AlNaSe2 (space group I-42d, no. 122) | N12 | formation energy: -0.9 eV atom⁻¹